- ScAgBr₄ (P2/m), -1.6% [001] uniaxial strain: PBE+D3(BJ) direction-averaged hole mass mh (harmonic mean) 1.019 m₀, energy relative to the unstrained structure 0.661 meV atom⁻¹, tension-positive uniaxial stress -0.431 GPa
- AlInGa₂O₆ (P-3m1): GGA-PBE direction-averaged hole mass mh (harmonic mean) 1.620 m₀
- Pb₂TiSnO₆ (P4/mmm): rSCAN direction-averaged hole mass mh (harmonic mean) 0.503 m₀
- HfTi₃O₈ (Cmmm), +2% [100] uniaxial strain: GGA-PBEsol direction-averaged hole mass mh (harmonic mean) 3.779 m₀
- LuYAl₂O₆ (Fm-3m): PW91 direction-averaged hole mass mh (harmonic mean) 0.737 m₀
- Al6Se5S, sheet: DFT-LDA (remark: doubtful) direction-averaged hole mass mh (harmonic mean) 2.535 m₀
- SnSi₇C₈ (P3m1): r2SCAN+SOC direction-averaged hole mass mh (harmonic mean) 0.738 m₀
- Tl3AsS3 (R3m), +2.25% shear strain between [0001] and [11-20]: GLLB-SC direction-averaged hole mass mh (harmonic mean) 0.474 m₀
- HfGeO4 (P-4m2): GGA-PBEsol (remark: doubtful) direction-averaged hole mass mh (harmonic mean) 1.532 m₀
- Sr₂HfTiO₆ (I4/m): GGA-PBE (remark: doubtful) direction-averaged hole mass mh (harmonic mean) 1.921 m₀
- monoclinic ZrO₂, -1.5% (010) biaxial strain: DFT-LDA direction-averaged hole mass mh (harmonic mean) 1.317 m₀, energy relative to the unstrained structure 4.035 meV atom⁻¹, mean in-plane stress σ∥ (positive = tensile) -3.708 GPa
- rock-salt CsF (Fm-3m), at 2 GPa: r2SCAN+rVV10 direction-averaged hole mass mh (harmonic mean) 1.660 m₀